Simulation summary

The H–Zn complex (H_i–Zn_Sn) in cassiterite (tin dioxide) was studied in HSE, where its acceptor ionization energy (-/0) equals 0.99 eV and its transition level ε(-/0) measured down from the CBM equals 1.85 eV.
The Si–Si complex (Si_Y–Si_Y) in cubic yttrium oxide was studied in HSE, where its transition level ε(2+/3+) measured from the VBM equals 0.56 eV and its transition level ε(2+/3+) measured down from the CBM equals 5.10 eV.
Interstitial Ba in BaMg2Sb2 (P-3m1) was studied in HSE (remark: further charges may be stable), where its transition level ε(+/2+) measured from the VBM equals 1.27 eV, its transition level ε(+/2+) measured down from the CBM equals 0.09 eV, its transition level ε(0/+) measured from the VBM equals 1.34 eV and its donor ionization energy (0/+) equals 0.02 eV.
Mo vacancy in Sr2MgMoO6 (I4/m) was studied in r2SCAN with HSE06 band edges (remark: further charges may be stable), where its transition level ε(6-/2-) measured from the VBM equals 2.63 eV and its transition level ε(6-/2-) measured down from the CBM equals 0.91 eV.